When YZrAg2 (space group Amm2) is calculated with PET-MAD-S 1.6 (machine-learned potential), the K0 is 81 GPa. We ran HSE12 on TiCr2 (space group Fd-3m) and found that its electronic DOS in a window of about ±0.2 eV centered on the Fermi energy is 0.286 states/eV per atom. We ran hybrid DFT (HSE06) on Ba2CaCl6 (space group P-62m) (remark: without LO-TO splitting) and found that its highest phonon wavenumber at q = 0 (without LO–TO splitting) is 231 cm-1. When CaMgAl (space group Imma) is calculated with hybrid DFT (HSE06), the frequency of the lowest Γ-point optical mode (negative values denote imaginary frequencies) is 129.1 cm-1.